Computed values

r2SCAN+rVV10 predicts that ordered Ba₀.₅Sr₀.₅S [R3̄m] has a nearest neighbours (Sr–S) of 3.04 Å and a nearest neighbours (Ba–S) of 3.16 Å.

r2SCAN meta-GGA gives Ca₂Cu₂HfS₅ [C2/m] a vibrational free energy (50 K) of 34 meV/atom, a vibrational free energy (100 K) of 31 meV/atom, a vibrational free energy (200 K) of 13 meV/atom, a vibrational free energy (298 K) of -16 meV/atom, a vibrational free energy (600 K) of -145 meV/atom and a vibrational free energy (1000 K) of -375 meV/atom.

r2SCAN meta-GGA gives Cu2ZnO4 [R3m] (at 600 K) a median free path (heat carriers) of 44 nm, a median speed (heat carriers) of 3.2 km/s and a median lifetime (heat carriers) of 11 ps.

r2SCAN meta-GGA predicts that Lu₂GeO₅ [P2₁/c] (at 600 K) has a frequency below which heat is carried in 100 nm grains (50%) of 54 cm-1 and a frequency below which heat is carried in 100 nm grains (90%) of 220 cm-1.